Calculated properties

r2SCAN with HSE06 band edges predicts that a substitutional vanadium impurity at the Ta site in orthorhombic LaTaO4 (remark: The perfect crystal gains by a distortion that a defect or a carrier set off in the larger supercell, so it is probably unstable at 0 K, and these numbers are for the undistorted form) has a unpaired electrons (charge +4) of 0.00, a unpaired electrons (charge +3) of 1, a unpaired electrons (charge +2) of 0.00, a unpaired electrons (charge 0) of 0.00, a unpaired electrons (charge -1) of 1 and a unpaired electrons (charge -2) of 2. r2SCAN with HSE06 band edges gives the H interstitial (H_{i}) in monoclinic Hg6Si2O7 (C2/m, monoclinic) (in equilibrium with the host's decomposition products) (remark: further charges may be stable) a formation energy with Fermi level in mid gap of 0.69 eV. HSE06 gives the Li vacancy (VLi) in monoclinic Li5ReO6 (C2/m, monoclinic) (Wyck. 4h, x/a = 0, y/b = 0.17, z/c = 0.5) (remark: further charges may be stable) a transition level above valence band (+1/-1) of 1.15 eV and a transition level below conduction band (+1/-1) of 2.45 eV. r2SCAN with HSE06 band edges gives a substitutional F impurity at the O site (FO) in rhombohedral Ca4NiO6 (R-3c, rhombohedral) (in equilibrium with the host's decomposition products) (remark: further charges may be stable) a formation energy with Fermi level at valence band top (charge +1) of -0.78 eV and a formation energy with Fermi level at valence band top (charge 0) of 0.71 eV. r2SCAN gives a dilute Si impurity in cubic Ru9Zn7Sb8 (Fm-3m, cubic) (remark: it replaces Zn; with a chemical potential of -0.28 eV for the replaced atom) a heat of solution from its element of -1.53 eV. HSE06 gives a substitutional N impurity at the Se site (NSe) in trigonal SrCa2Se3 (P-3m1, trigonal) (2d site at (1/3, 2/3, 0.82)) a transition level above valence band (+2/0) of 0.58 eV, a transition level below conduction band (+2/0) of 2.39 eV, a transition level above valence band (0/-1) of 1.14 eV and a transition level below conduction band (0/-1) of 1.83 eV. r2SCAN with HSE06 band edges gives a substitutional N impurity at the Se site (NSe) in monoclinic YCuSe2 (P2/m, monoclinic) (Wyckoff position 2n (0.26, 0.5, 0.17), chemical-potential limit that minimizes the defect formation energy) a formation energy with Fermi level in mid gap of 2.28 eV. r2SCAN predicts that the As vacancy (VAs) in zinc-blende BAs (remark: v_As(0) can rearrange into a lower defect; v_As(-1) can rearrange into a lower defect) has a transition level above valence band (0/-1) of 0.77 eV. r2SCAN+rVV10 predicts that the (01-18) rhombohedral PbSnTe2 surface (R3m, rhombohedral) (terminated by Te over Sn, from the bulk band edges) has an electron affinity of 4.22 eV. HSE06 gives the (100) orthorhombic CuHg2AlTe4 surface (Pmn21, orthorhombic) (terminated by Hg2Te2 over CuAlTe2, from the bulk band edges) an electron affinity of 4.15 eV. r2SCAN predicts that C on Si's site next to C on Si's site in beta-Si3N4 (P63/m) has a lowest energy found relative to the nearest pair (charge 0, 3.89 Å apart) of -0.04 eV. r2SCAN predicts that a random alloy of Ba2Mg0.25Zn0.75TeO6 (Fm-3m) has a mixing energy of -0.2 meV/atom, an interaction parameter of -0.011 eV per shared site, a density of 6.80 g/cm³ and a volume above Vegard's law of 0.0 %. r2SCAN+rVV10 with HSE06 band edges gives Tl vacancy in Li3TlTiS4 (P-43m) (in the growth that favours it most) (remark: further charges may be stable) a formation energy with Fermi level in mid gap of 0.50 eV. PBE0 predicts that Ta on Hf's site next to a vacancy of O in HfZrO4 (Pc) (an ordered alloy) has a metastable transition level above valence band (-3/-4) of 5.95 eV. HSE06 predicts that Ga on In's site next to a vacancy of In in bixbyite In2O3 (Ia-3) (remark: the host may rearrange around Ga_In–v_In(+1)) has a net spin moment (charge +1) of 2 μB. r2SCAN+rVV10 gives the (110) orthorhombic Rb2SnAs2 surface (Ibam, orthorhombic) (terminated by Rb over As, from the bulk band edges) an electron affinity of 1.05 eV.